Computed values

crystal & symmetry & case & expt. & theory & remark & result \\
\hline
Zr$_8$Cu$_2$FeNi & No. 89 & - & - & HSE06 & - & ΔE$_f$ 0.02 eV per atom \\
orthorhombic magnesium silicon nitride & No. 33 & Mg-site Mn, on 1 of 8 sublattice sites & undoped MgSiN2 (Pna21): band gap = 5.6 eV (X-ray emission and absorption) & HSE06+SOC & - & computed maximum gap around the Fermi energy 4.615 eV; computed energy of the lowest unoccupied state relative to the highest occupied state 4.615 eV; net spin magnetisation per cell 4.999 Bohr magnetons; largest single-site spin moment (m$_{max}$) 4.438 Bohr magnetons; maximum on-site orbital magnetic moment (absolute value) 0.002 Bohr magnetons \\
Rb$_2$TlP & No. 38 & - & - & r2SCAN & - & shear modulus (VRH average) 7.17 GPa; VRH Young's modulus 18.84 GPa; Poisson's ratio (Voigt–Reuss–Hill average) 0.314; v$_L$ (polycrystal) 2.445 km/s; v$_t$ (polycrystal) 1.272 km/s; elastic-constant Debye temperature T$_D$ 126.0 K \\
Rb$_2$TeSe$_2$ & No. 36 & (110)-oriented surface, d$_{slab}$ = 12.7 Å & - & PBEsol & - & valence band maximum below the vacuum level 4.02 eV \\
Au$_3$Cu & No. 166 & (11$\bar{2}$0)-oriented surface, d$_{slab}$ = 8.5 Å & - & HSEsol & - & DOS near E$_F$ (about ±0.2 eV) 0.244 states/eV per atom \\
Sr2AsCl & R-3m & (10-10) surface, 7.7 Å film & - & r2SCAN & - & average nearest-neighbour interatomic distance 2.952 Å; height difference between the highest and lowest nuclei in the film 9.630 Å; shortest interatomic distance 2.848 Å \\
V$_2$MoSe$_6$ & No. 12 & 2D slab, 1L & - & r2SCAN & - & work function Φ 5.32 eV \\
CsCuBi2S4 & Cmcm & - & - & r2SCAN+rVV10 & - & computed maximum gap around the Fermi energy 0.579 eV; computed energy of the lowest unoccupied state relative to the highest occupied state 0.579 eV \\
Na2MnSnSe4 & P-4 & neutral Na vacancy (site 1 of 2), 32-atom cell & - & B1WC & - & computed maximum gap around the Fermi energy 1.411 eV; computed energy of the lowest unoccupied state relative to the highest occupied state 0.507 eV; net spin magnetisation per cell 1 Bohr magnetons; largest single-site spin moment (m$_{max}$) 4.406 Bohr magnetons \\
PbSnSSe & Cm & (010) surface, 10.6 Å film & - & HISS & - & computed energy band gap 1.47 eV \\
perovskite YGaO3 & Pnma & (100) surface, 11.1 Å film & - & r2SCAN+D3(BJ)-ATM & - & E$_{vac}$ − E$_{CBM}$ 3.11 eV \\
BaAg$_2$GaGe & No. 129 & (100)-oriented surface, d$_{slab}$ = 6.8 Å & - & r2SCAN & - & work function Φ 3.28 eV \\
Ta$_2$VRh & No. 131 & Ta-site W, on 1 of 16 sublattice sites & - & HSE12s & - & DOS near E$_F$ (about ±0.4 eV) 0.599 states/eV per atom \\
monoclinic indium digermanate & - & O-site C (site 2 of 3), dopant: C, 4.76% & - & HSE06 & - & length of lattice vector a 6.523 Å; unit-cell edge length b 9.067 Å; c-axis lattice parameter 5.055 Å; d$_{avg}$ (doped site to nearest atom) 1.432 Å; relative change in volume per atom 1.193 % \\
AlBN2 & Imm2 & Zn substituting for B (site 1 of 3), 25% Zn & - & HSE06+D3(BJ) & - & computed energy of the lowest unoccupied state relative to the highest occupied state 0.000 eV \\
Pd8Sn & I4/mmm & - & - & SevenNet-l3i5 (machine-learned potential) & - & ΔE$_f$ -0.24 eV per atom \\
PrTlMo2O8 & P4/nnc & - & - & PBEsol & - & largest single-site spin moment (m$_{max}$) 1.850 Bohr magnetons \\
GeSb$_2$Te$_4$ (GST-124) & No. 160 & Ge-site Ru, on 1 of 4 sublattice sites & - & PBEsol+DMFT & - & largest long-lived d-shell local moment in the paramagnetic state 0.000 Bohr magnetons; largest unscreened (instantaneous) d-shell local moment 1.275 Bohr magnetons \\
KInCl3 & R-3 & Pb substituting for In (site 2 of 2), 25% Pb & - & r2SCAN & - & length of lattice vector a 7.789 Å; average distance from the dopant site to its 6 nearest neighbors 2.913 Å; relative change in volume per atom -0.106 % \\
PtNi$_3$ & No. 139 & (100)-oriented surface, d$_{slab}$ = 3.6 Å & - & HSEsol & doubtful: the cells may be in different spin or electronic states, so their differences needn't come from the stated change & DOS near E$_F$ (about ±0.2 eV) 0.243 states/eV per atom; spin polarization near E$_F$ -4.83 %; largest single-site spin moment (m$_{max}$) 1.365 Bohr magnetons \\
RuIr2Co & - & (100) film, about 8 Å thick ({110} on the underlying tetragonal axes) & - & LDA & - & DOS near E$_F$ (about ±0.2 eV) 1.652 states/eV per atom; spin polarization near E$_F$ -3.53 %; largest single-site spin moment (m$_{max}$) 1.212 Bohr magnetons \\
La6NSe3S2 & C2/m & (010) surface, 6.1 Å film & - & BEEF-vdW & doubtful: it includes the strain energy of another functional's geometry & surface energy σ 0.91 J/m² \\
Ta$_2$AuAl & - & (110)-oriented slab, about 8 Å thick, with tin in place of the outermost aluminum & - & WC & - & DOS near E$_F$ (about ±0.2 eV) 0.582 states/eV per atom \\
TiTaO4 & P21/c & neutral Ta-on-Ti antisite, 36-atom cell, from the pure elements & - & PBEsol & doubtful & defect formation energy 1.68 eV \\